Simulation summary

Task: estimate the DFT (r2SCAN) result for TiV2Mo (space group Fm-3m).
Answer: bulk modulus B0 187 GPa

Q: What does SCAN give for ZrRhAuZn (space group I-4m2) (remark: doubtful: the average over energy may be far from the value at the Fermi level itself, and can even change the other way)?
A: The density of states N(E) averaged over approximately EF ± 0.2 eV is 0.277 states/eV per atom.

Q: What does DFT-PBEsol give for InGaSTe (space group Pm) (+1% biaxial strain in the (001) plane) (remark: without LO-TO splitting)?
A: The highest optical phonon frequency at Γ is 317 cm-1.

Q: What does HISS give for GeIn2S2Te2 (space group R3m)?
A: The theoretical energy gap is 0.00 eV.

Q: What does WC give for HfSn2GeO8 (space group P2/m)?
A: The theoretical smallest direct gap is 1.438 eV.

Task: estimate the GAM result for tetragonal BaO2 (space group I4/mmm) (-3% [100] uniaxial strain).
Answer: theoretical energy gap 2.36 eV

Q: What does DFT (r2SCAN) give for ordered Rb0.5Na0.5MgP (space group P4mm)?
A: The ΔEf is -0.74 eV/atom.

Q: What does r²SCAN+SOC give for WGe2 (space group I4/mmm)?
A: The average volume per atom is 15.1 Å3/atom.

Q: What does PET-OMAD-S (machine-learned potential) give for ordered Be2ZnS1.5Se1.5 (space group P3m1)?
A: The bulk modulus B0 is 78 GPa.

Q: What does MACE-MPA-0 (machine-learned potential) give for L12 MnNi3 (space group Pm-3m) (+1.6% biaxial strain in the (001) plane, other dimensions held)?
A: The total energy per atom referenced to zero strain is 7.489 meV atom⁻¹ and the average in-plane stress (tensile positive) is 6.288 GPa.

Q: What does DFT (r2SCAN) give for CaF2-type PtAl2?
A: The highest phonon frequency at q = 0 for the cell used in the calculation is 321.9 cm-1.

Q: What does HISS give for ordered Mg0.25Zn1.75Si (space group P-43m)?
A: The average volume per atom is 17.4 Å3/atom.

Task: estimate the r²SCAN+D3(BJ)-ATM result for FrScSe2 (space group R-3m) (with the lattice vectors of FrLuSe2).
Answer: theoretical smallest direct gap 2.200 eV

Task: estimate the HISS result for ordered Ga2.5Al0.5NP2 (space group P3m1).
Answer: me* 0.16 m₀

Task: estimate the optB88-vdW result for InAlPBi (space group Pmc21).
Answer: ΔEf -0.13 eV/atom

Task: estimate the DFT (LDA) result for ordered Na0.75Li0.25H (space group Pm-3m).
Answer: orientationally averaged electronic relative permittivity εr,∞ 3.506, isotropically averaged refractive index n(λ → ∞) 1.873 and ne − no 0.000

Task: estimate the DFT (LDA) result for SiTe (space group Cmc21).
Answer: average volume per atom 26.4 Å3/atom

Q: What does DFT (r2SCAN) give for RbMgP (space group P4/nmm)?
A: The density ρ is 2.917 g/cm³, the mean nearest-neighbour (NN) spacing is 2.923 Å, the a-axis lattice constant is 4.492 Å, the unit-cell parameter c is 7.943 Å and the ⟨dNN⟩ (Rb site, 13-fold coordination) is 3.676 Å.

Q: What does DFT-PBEsol give for Pt3Cd (space group Pm-3m) (on the lattice of Pt3In)?
A: The density of states N(E) averaged over approximately EF ± 0.2 eV is 0.916 states/eV per atom and the ⟨vF⟩ is 4.321 10⁵ m/s.

Task: estimate the PET-MAD-S 1.6+D3(BJ) (machine-learned potential) result for KPbSb (space group P63mc).
Answer: bulk modulus B0 22 GPa

Q: What does HSE06+D3 give for CdI2-type SiS2 (+0.5% [11-20] uniaxial strain)?
A: The a-axis lattice constant is 3.259 Å, the unit-cell parameter c is 5.964 Å, the density ρ is 2.783 g/cm³, the mean nearest-neighbour (NN) spacing is 2.285 Å, the shortest bond length from S to its first coordination sphere is 2.285 Å and the distance from sulfur to the furthest atom in its first coordination sphere is 2.293 Å.
Experimentally, unstrained SiS2 (orthorhombic, Ibam) has a density of 2.02 g/cm³.

Task: estimate the r²SCAN+D3(BJ) result for GaScGe2O7 (space group C2).
Answer: me* 0.39 m₀

Q: What does GFN1-xTB (tight binding) give for B2AsP (space group P-4m2) (superlattice period 3 + 3)?
A: The average volume per atom is 12.5 Å3/atom.

Task: estimate the r²SCAN+SOC result for L21 TiFe2Ga (remark: doubtful).
Answer: density of states N(E) averaged over approximately EF ± 0.2 eV 1.140 states/eV per atom, largest atomic spin magnetic moment 2.521 Bohr magnetons and largest single-atom μ_orb (magnitude) 0.084 Bohr magnetons

Task: estimate the DD-r²SCANH result for SnPtO4 (space group P2/m).
Answer: theoretical energy gap 1.59 eV

Q: What does hybrid DFT (HSE06) give for ScAu5Si (space group P4/mmm)?
A: The density of states N(E) averaged over approximately EF ± 0.2 eV is 0.332 states/eV per atom.

Q: What does DFT (r2SCAN) give for Ba3Cu2Cd2As4 (space group P-3m1)?
A: The hole effective mass mh* harmonically averaged over directions is 0.132 m₀, the G_VRH is 33.41 GPa, the Hill-averaged Young's modulus is 83.02 GPa, the elastic stiffness constant C11 is 105.6 GPa and the elastic stiffness constant C12 is 32.95 GPa.

Q: What does DFT-PBEsol give for antiperovskite Mg3NBi (remark: doubtful)?
A: The orientationally averaged electronic relative permittivity εr,∞ is 19.29, the lattice thermal conductivity at 300 K, averaged over x, y and z is 6.441 W/(m·K), the mean κ_lat of the monoisotopic crystal at T = 300 K is 6.569 W/(m·K) and the isotropically averaged refractive index n(λ → ∞) is 4.392.

Q: What does DFT-PBEsol give for MgCoNi2C (space group P4/mmm)?
A: The density of states N(E) averaged over approximately EF ± 0.2 eV is 0.695 states/eV per atom, the G_VRH is 91.67 GPa, the Hill-averaged Young's modulus is 238.9 GPa, the elastic stiffness constant C11 is 358.7 GPa, the elastic stiffness constant C12 is 120.0 GPa and the elastic stiffness constant C13 is 107.7 GPa.

Task: estimate the DFT-PBEsol result for Mn5Si (space group Cmmm).
Answer: distance from manganese to the furthest atom in its first coordination sphere 2.406 Å

Q: What does DFT (r2SCAN) give for Ta3Mo5 (space group P4/mmm)?
A: The density of states N(E) averaged over approximately EF ± 0.2 eV is 0.469 states/eV per atom.

Q: What does DFT (r2SCAN) give for CdGa2Se3Te (space group P1)?
A: The average volume per atom is 27.8 Å3/atom.